crystal & system & theory & remark & result \\
\hline
Ir(111), with a quarter layer of O in fcc hollows (2×2) & band of the C-C stretch of CH bonded to two C and Ru (mixed with the bend of CH bonded to two C and Ru; C-C stretch of CH2 bonded to two C; the 3rd highest in wavenumber of 4 such; one mode per cell) at the reacting site after the step Ru(EtCp)2 → C14H17Ru* + H* (Ru(EtCp)2 dissociates at a C-H bond of an ethyl's CH3), 1.0 nm² cell & PBEsol & such values missed their lab check in r2SCAN+rVV10; the product may have lower forms & harmonic frequency 1202 cm-1 \\
α-cristobalite SiO$_2$(101) with a single-silanol density of 4.9 nm⁻² & band of the bend of OH bonded to Hf (2 modes per cell) at the reacting site before the step Hf-O-H* + Hf(NMe2)4 → Hf-O-Hf(NMe2)3* + HNMe2 (earlier: HfCl4 binds at O-H and loses Cl as HCl, then H2O replaces the grafted group's Cl with OH, releasing HCl (three times)), in-plane cell area of 1.6 nm² & PBEsol & such values missed their lab check in r2SCAN+rVV10; less sure, as it couples to atoms that were held & ω$_{harm}$ (intensity-weighted mean) 647 cm-1 \\
(0001) face of beta-Si$_3$N$_4$ carrying 6.0 NH$_2$ sites and 6.0 NH sites per nm² & band of the Si-N stretch of NH2 bonded to Hf and Si (one mode per cell) at the reacting site after the step N-Hf(NH2)(NMe2)2* + NH3 → N-Hf(NH2)2(NMe2)* + HNMe2 (earlier: Hf(NMe2)4 binds at N-H and loses NMe2 as HNMe2, then NH3 replaces the grafted group's NMe2 with NH2, releasing HNMe2), in-plane cell area of 1.5 nm² & rev-vdW-DF2 & such values missed their lab check in r2SCAN+rVV10; the product may have lower forms & harmonic frequency 770 cm-1 \\
bare ruthenium (0001) substrate & band of the rock of CH2 bonded to C and two Ru (the 3rd highest in wavenumber of 3 such; one mode per cell) at the reacting site after the step Et* → CH2=CH2* + H* (earlier: Et is adsorbed alone), in-plane cell area of 1.0 nm² & r2SCAN+rVV10 & such values missed their lab check in r2SCAN+rVV10; the product may have lower forms & harmonic frequency 697 cm-1; ν̃_harm with H replaced by ²H 513 cm-1 \\
Si(100)-p(2×2) (clean, buckled dimers) & band of the Si-N stretch of N bonded to two C and Si (mixed with the symmetric N-C stretch of CH3 bonded to N; one mode per cell) at the reacting site after the step SiMe3(NMe2) → SiMe3* + NMe2*, in-plane cell area of 1.2 nm² & r2SCAN+rVV10 & the product may have lower forms & harmonic frequency 669 cm-1; ν̃_harm with H replaced by ²H 625 cm-1 \\
amorphous InGaZnO$_4$ surface with 6.9 OH groups per nm² & band of the skeletal bend at Si bonded to two C, N and O (mixed with the skeletal bend at N bonded to two C and Si; In-O stretch of OH bonded to Ga and In; one mode per cell) at the reacting site before the step O-H* + O-SiMe2(NMe2)* → (O)2SiMe2* + HNMe2 (earlier: SiMe2(NMe2)2 binds at O-H and loses NMe2 as HNMe2), in-plane cell area of 1.2 nm² & rev-vdW-DF2 & such values missed their lab check in r2SCAN+rVV10; one small patch, and a learned potential made the glass; less sure, as it couples to atoms that were held & harmonic frequency 352 cm-1 \\
hydroxylated α-Al$_2$O$_3$(0001) with a bridging OH density of 15.3 nm⁻² & band of the Al-O stretch of OH bonded to two Al (mixed with the Al-O stretch of OH bonded to two Al and Ti; the lower in wavenumber of 2 such; one mode per cell) at the reacting site after the step O-SiMe3* + TiCl4 → O-TiCl3* + SiMe3Cl (earlier: SiMe3(NMe2) binds at O-H and loses NMe2 as HNMe2), in-plane cell area of 1.4 nm² & PBEsol & such values missed their lab check in r2SCAN+rVV10; the product may have lower forms; less sure, as it couples to atoms that were held & harmonic frequency 616 cm-1 \\
(-111)-oriented monoclinic HfO$_2$ with a bare surface & band of the skeletal bend at N bonded to two C and Hf (mixed with the Hf-N stretch of N bonded to two C and Hf; rock of CH3 bonded to N; the higher in wavenumber of 2 such; one mode per cell) at the reacting site after the step SiMe2(NMe2)2 → SiMe2(NMe2)* + NMe2*, in-plane cell area of 1.3 nm² & r2SCAN+rVV10 & such values missed their lab check in r2SCAN+rVV10; the product may have lower forms & harmonic frequency 533 cm-1; ν̃_harm with H replaced by ²H 460 cm-1 \\
GaN & complex of an aluminum-on-gallium substitution and the nitrogen self-interstitial, charge +2, C1 symmetry, local vibrational mode: the 6th highest of 8, mostly of atoms other than the defect's N and Al, in a phonon gap & r2SCAN & its lab check passed, but had no case like this & harmonic vibrational frequency 444 cm-1; ω$_{harm}$ (¹⁴N → ¹⁵N at an N 1.18 Å from the defect N) 432 cm-1 \\